We ran HISS on Si_i near the SiO₂/Si₃N₄ interface (6.6 Å into a-Si₃N₄ from interface 2, q = +4: 4 N neighbours, q = -2: 1 H + 2 N + 1 Si neighbours) (remark: one site in one model; a metastable level in HSE06; the glass itself may hold the carrier; its rebonding leaves an atom further out short of a bond; the defect moves or rebonds away from this site; not converged with the cell's size; the same calculation in HSE06 missed its lab check) and found that its E(+3/+2) − EV, with EV of amorphous Si₃N₄ is 0.85 eV.